First-principles data

* Pt3Ag2, (0001) film, about 12 Å thick, with Cu for the outermost Pt: PBEsol N(E) within ~0.2 eV of E$_F$ 0.336 states/eV per atom